Calculated properties

We ran r2SCAN on ZnPdPtHf (#119) (remark: without LO-TO splitting) and found that its highest zone-center phonon is 185 cm-1.
When BiKS2 (#160) (at 3 GPa) is calculated with PBEsol, the lowest optical phonon at the zone centre (negative if imaginary) is 81.60 cm⁻¹, the mean electronic relative permittivity is 7.823, the long-wavelength refractive index (mean over directions) is 2.797 and the birefringence (extraordinary less ordinary index) is -0.772.
We ran LDA on MgSO4 (#82) (ε = +1% along [001], all other strain components zero) and found that its computed smallest direct gap is 5.456 eV.
We ran r2SCAN on SrCaB4C4 (I422) and found that its mean lattice thermal conductivity at 300 K is 21.45 W/(m K), its lattice thermal conductivity across the c axis at 300 K is 27.58 W/(m K) and its mean lattice thermal conductivity at 300 K with a single isotope of each element is 23.70 W/(m K).
When W3V2 (#166) is calculated with r2SCAN, the density is 14.68 g/cm³, the mean distance to the nearest neighbour is 2.668 Å, the lattice constant a is 4.356 Å, the lattice constant c is 13.49 Å and the mean distance from the W site to its 8 nearest neighbours is 2.677 Å.
When ordered MoS1.75Se0.25 (#8) is calculated with rVV10, the volume is 18.9 Å³/atom.
When GaCo2Mg3 (#123) is calculated with PBEsol+SOC (remark: doubtful: the run may have ended in a false, metastable or unconverged electronic or spin state), the density of states within about 0.2 eV of the Fermi level is 1.335 states/eV per atom and the largest spin moment on one atom is 0.009 μB.
We ran PET-OMat-S (machine-learned potential) on HfMo2Si2C5 (R3m) (remark: without LO-TO splitting) and found that its highest zone-center phonon is 810 cm-1.